Calculated properties

According to transition-state theory on optB88-vdW//r2SCAN+rVV10 (no better than guessing on published processes), the initial uptake of MoF6 with no inhibitor on clean Mo(110) versus clean amorphous HfO$_2$ (precursor pressure at the surface 10 Pa) (remark: r2SCAN+rVV10 missed its lab check on sticking probabilities; first steps on ideal surfaces, not a film's selectivity; one patch of a glass that a learned potential made; this approach missed its lab check on selectivity; uptake on Mo(110) may be too high; uptake on bare HfO2 may be too high) has a log10 of the uptake rate on Mo(110) over that on bare HfO2 (250 °C) of 0.0, a log10 of the uptake rate on Mo(110) over that on bare HfO2 (400 °C) of 0.0 and a log10 of the uptake rate on Mo(110) over that on bare HfO2 (550 °C) of 0.0.